The (100) surface of Mg4PdZn (C2/m) (10.0 Å film) was studied in DFT-PBEsol (remark: doubtful: it includes the strain energy of another functional's geometry), where its γ$_{surf}$ equals 0.94 J/m^2.